| Formula | Space group | Functional | Elastic stiffness constant C11 [GPa] | Elastic stiffness constant C12 [GPa] | Elastic stiffness constant C13 [GPa] | Elastic stiffness constant C33 [GPa] | Elastic stiffness constant C44 [GPa] | Elastic stiffness constant C66 [GPa] |
|---|---|---|---|---|---|---|---|---|
| Ba2CoF6 | No. 139 | r²SCAN+U | 133 | 35.0 | 49.2 | 78.9 | 32.3 | 23.8 |